Computed values

## first intermediate in the aqueous cleavage of the Si-P bond of SiH2(OH)-PH2 (a cluster model of phosphorus-doped silicon) by water (helped by H3PO4), 3 further explicit waters, etchant at 1 mol/L, associative path; at this point: with the bond whole
ωB97M-V/SMD//B3LYP-D4 results
Wiberg bond order between the central Si and the leaving P: 0.78
IAO partial charge of the central Si: 1.09 e
charge of the departing P atom in the intrinsic atomic orbital basis: 0.41 e

## Al₄Sb₃As (P4̄3m), Cuᵢ, an ordered alloy, in the growth that favours it most, with chemical potentials relative to the elements of -0.11 eV for Cu
r2SCAN+rVV10 with HSE06 band edges results
remark: a lower state may be missing; the defect may not keep this charge in a larger cell; not checked against measurements
formation energy at the VBM for charge state +2: 1.38 eV

## gaseous MoCl5(OSiMe3), name: pentachloro(trimethylsiloxo)molybdenum
G0W0@ωB97X-D3(BJ)//ωB97X-D3(BJ) results
remark: not checked against measurements
binding energy of occupied level 7, counted from the highest, with levels of like energy grouped: 12.1 eV
binding energy of occupied level 8, counted from the highest, with levels of like energy grouped: 12.9 eV
binding energy of occupied level 9, counted from the highest, with levels of like energy grouped: 13.9 eV
binding energy of occupied level 10, counted from the highest, with levels of like energy grouped: 14.3 eV
binding energy of occupied level 11, counted from the highest, with levels of like energy grouped: 14.5 eV
binding energy of occupied level 12, counted from the highest, with levels of like energy grouped: 14.5 eV

## bare β-Si₃N₄ (0001) surface, C atom (in C5H5Mg; bonded to H, 2 C and Mg; one of 2 alike) of reacted MgCp2 (split into C5H5Mg (on N and Si) and C5H5 (on Si)), coverage 0.67 per nm²
PBEsol ΔSCF on r2SCAN+rVV10 geometries results
remark: not checked against measurements; the surface is metastable, as it has a lower form; other products may be lower
chemical shift of the C 1s binding energy against C with H, 2 C and Mg neighbours in magnesocene vapour: 0.20 eV

## Ni-doped Σ13 (431)[1̄11] symmetric tilt grain boundary in bcc Mo, substituting for Mo 2.3 Å from the boundary plane, one solute atom per 1.01 nm²
r²SCAN results
remark: this method missed its lab check
E_seg relative to a substitutional site in bulk Mo (negative if bound): -0.46 eV

## amorphous Al2O3 on amorphous InGaZn4O7, Zn atom (bonded to 4 O at 1.92 to 2.02 Å; 4.3 Å from the defect's centre; 5.1 Å into the amorphous InGaZn4O7 from the interface) at N on O's site with added H (charge +3; spin moment 1 μB; 5.8 Å into the amorphous InGaZn4O7 from the interface) in a stack
r2SCAN ΔSCF on HSE06 geometries results
remark: atoms' shifts narrowly missed their lab check; one small model of the interface; the mean of any spin-split line; includes a wider rearrangement of the stack; atoms move off their sites
Zn 2p core-level shift with respect to the mean binding energy in the interior of a-InGaZn₄O₇ without the defect: 0.71 eV

## columbium carbide (NbC) (Fm3̄m), In diffusion via vacancies, on C's site, paired with a vacancy of C
optB86b-vdW on r2SCAN geometries results
remark: the same calculation in r2SCAN missed its lab check
activation energy of diffusion at a fixed vacancy concentration: 2.86 eV

## dehydrated amorphous SiO₂ with strained, exposed Si sites and 1.4 free OH/nm², N atom (bonded to 2 C and Zr; one of 2 alike) of intact adsorbed Zr(NMe2)4, coverage 0.69 per nm²
HSE06 ΔSCF on r2SCAN+rVV10 geometries results
remark: not checked against measurements; one small patch, and a learned potential made the glass; the surface is metastable, as it has a lower form
N 1s core-level shift relative to N bonded to 2 C and Zr in gas-phase Zr(NMe2)4: 1.55 eV

## exchange reaction GaF₃(g) + SiH₂I₂(g) → GaF₂I(g) + SiH₂FI(g)
PBE0-D3(BJ)//ωB97X-D3(BJ) results
remark: not checked against measurements
heat of reaction ΔH at 298 K: -99.2 kJ mol⁻¹

## hydroxylated α-Al2O3(0001), with 15.3 bridging OH per nm², Al atom (bonded to 3 O, and to O of the surface) of intact adsorbed Al(OMe)3, coverage 0.73 per nm²
r2SCAN on r2SCAN+rVV10 geometries results
ground-state q_Bader(Al): 2.48 e
Bader charge on Al in the core-hole state, including the charge of the hole: 2.96 e
screening electrons gained by the adsorbate with the core hole (Bader count, which overstates charge transfer): 0.18

## reaction Ru(C6H6)(chd)* → Ru(cyclo[CH2CHCHCHCHCH])(C6H6)* + H* on Ru(10-15) precovered with 5.9 CO per nm², 1.69 nm² cell, chd: 1,3-cyclohexadiene
rev-vdW-DF2 results
TS C···H distance (bond cleavage): 1.65 Å
TS imaginary mode frequency with a frozen slab (absolute value): 825 cm-1
Q_ads^TS (Bader, net): -0.20 e
ZPE difference between transition state and initial state: -0.12 eV

## the gas-phase ligand exchange TiF4 + BBr3 → TiBrF3 + BBr2F
ωB97X-D3(BJ) results
r(Ti–F) of the reacting bond in the first reactant: 1.74 Å
Mayer bond order of the reacting Ti-F bond in the first reactant: 0.98
Hirshfeld charge of Ti in the first reactant: 0.84 e
bond distance d(B–Br) (reactant 2, reacting bond): 1.89 Å
Mayer bond index for the B-Br bond that reacts in the second reactant: 1.38
charge on the boron centre in the second reactant by Hirshfeld partitioning: 0.09 e

## amorphous 1:3:6 indium-gallium-zinc oxide, In atom (neighbours O at 2.06, 2.11, 2.16, 2.17 and 2.33 Å; nearest metal Ga at 3.11 Å; 4.69 Å from the defect) at an O vacancy holding one H (charge 0; as H on metal; the missing O was bonded to 2 Ga and 2 Zn; nearest metals Zn at 2.0 Å, Zn at 2.1 Å, Ga at 2.1 Å, Ga at 2.3 Å and Zn at 3.1 Å)
LAK on r2SCAN geometries results
remark: a learned potential made the glass; this form is never the stable one in HSE06
s contribution to the local spin moment in the PAW sphere: 0.004 electrons
l = 1 projected spin population in the atom's PAW augmentation sphere: 0.003 electrons
nd↑ − nd↓ in the atom's PAW sphere: 0.001 electrons

## gaseous GeCl2(OEt), name: dichloro(ethoxo)germanium
G0W0@ωB97X-D3(BJ)//ωB97X-D3(BJ) results
remark: not checked against measurements
binding energy of occupied level 1, counted from the highest, with levels of like energy grouped: 9.3 eV
binding energy of occupied level 2, counted from the highest, with levels of like energy grouped: 11.1 eV
binding energy of occupied level 3, counted from the highest, with levels of like energy grouped: 11.4 eV
binding energy of occupied level 4, counted from the highest, with levels of like energy grouped: 11.6 eV
binding energy of occupied level 5, counted from the highest, with levels of like energy grouped: 11.8 eV
binding energy of occupied level 6, counted from the highest, with levels of like energy grouped: 12.0 eV

## reaction Cu(dmap)2* → Cu(CH₃N(CH₃)CH₂CH(CH₂)O)(dmap)* + H* on Al-terminated θ-CuAl₂(001) precovered with 2.7 C₂H₅ per nm², 1.83 nm² cell, dmap: 1-dimethylamino-2-propoxide
harmonic transition-state theory on rev-vdW-DF2 results
remark: this method missed its lab check on clean surfaces' barriers; the surface itself rearranges; may be too fast, as any rise to the separated fragments isn't counted
log10(sr) at 300 °C, with sr the reactive sticking coefficient without blocking by the layer: 0.0

## reaction Zr(CH3O)(MeCp)2(CH3)(g) + 2/3 Si3H8(g) → ZrSi2(s) + MeCpH(g) + cyclo[C(CH2)CHCHCHCH](g) + 1/2 C2H4(g) + HCHO(g) + 11/3 H2(g), MeCpH: 1-methylcyclopentadiene
RPBE//rev-vdW-DF2 results
remark: this method missed its lab check, putting depositions too far uphill
ΔE_rxn (electronic): 3.56 eV
ΔG_rxn (200 °C, each gas at 1 bar): -0.25 eV
ΔG_rxn (300 °C, each gas at 1 bar): -0.93 eV
ΔG_rxn (400 °C, each gas at 1 bar): -1.62 eV

## zinc monoselenide (ZnSe), Ti_Zn, net spin 0 μB at charge +2 and 1 μB at charge +1
HSE06 results
mass-weighted atomic displacement between the relaxed +2 and +1 charge states: 2.35 amu^½ Å
largest single-atom relaxation between charge states +2 and +1: 0.09 Å

## Sn on In's site with added F near the interface of amorphous HfO2 on amorphous In2O3, 3.0 Å into the amorphous In2O3 from interface 1
r²SCAN results
remark: one site in one model; not checked against measurements
ΔE_pass relative to F₂ molecules, EF at mid-gap of a-In₂O₃ (negative = exothermic): -2.18 eV
defect passivation energy using HF precursor, 1/2 H₂ released, mid-gap Fermi level of amorphous In₂O₃ (negative = energy released): 0.64 eV

## amorphous 3:2:1 indium-gallium-zinc oxide, Ga atom (bonded to 4 O; 3.23 Å from the defect) at an O vacancy holding one H (charge +1; as H on metal; the missing O was bonded to 1 In, 1 Ga and 1 Zn; nearest metals Ga at 1.7 Å, In at 2.0 Å, Zn at 3.2 Å, Ga at 3.2 Å and In at 3.7 Å)
r²SCAN results
remark: not checked against measurements; a learned potential made the glass; includes a lasting rearrangement of the glass; without the cell's charged background, about 0.2 eV higher per unit of positive charge; with the core hole its sign may differ
initial-state ΔBE(Ga 1s) vs. the Ga mean in the defect-free film: -0.55 eV
Ga 1s binding energy shift in the initial-state approximation, relative to the same atom without the defect: -0.42 eV

## GaN(0001), with H on three in four of the top Ga atoms, recoil ejection of H from the surface, kick along the outward normal to the H atom, which has 1 H-Ga bond to the surface and is outermost, 1.05 nm² cell at 0 K
r2SCAN molecular dynamics results
remark: not checked against measurements
threshold recoil energy: 3.55 eV
Eth(recoil)/E_removal(frozen atoms): 1.01

## titanium tantalum nitride TiTaN$_2$ (I4$_1$/amd), substitutional Ag on the N site, alloy with an ordered atomic arrangement
r²SCAN results
Ag Bader charge: -0.79 e
atomic magnetic moment of silver: 0 μ_B
relaxation volume: 16.1 Å3
d_min(Ag-Ti): 2.35 Å
d_min(Ag-Ta): 2.48 Å
d_min(Ag-N): 2.86 Å

## layered hexagonal GaN co-doped with 16.7 cat% Mg and 16.7 cat% Si, held flat, clamped to the wurtzite phase's (0001) plane at 0% biaxial strain, one quasi-random Ga32Mg8Si8N48 cell
PBEsol results
remark: not checked against measurements
ΔE relative to the wurtzite film: 498.3 meV per formula unit

## OC(O)CHC(O)O* → OC(O)CHCO* + O* on Pt(111)
RPBE//rev-vdW-DF2 results
remark: not checked against measurements
energy of reaction with all species adsorbed separately: -0.07 eV

## amorphous In-Zn oxide (In:Zn = 5:1), In atom (neighbours O at 2.12, 2.15, 2.19, 2.20, 2.22 and 2.26 Å; nearest metal Zn at 2.89 Å), defect-free, quenched sample 7
HSE06 ΔSCF on r2SCAN geometries results
remark: not checked against measurements; a learned potential made the glass
In 3d binding energy relative to the average for indium in the defect-free film: -0.34 eV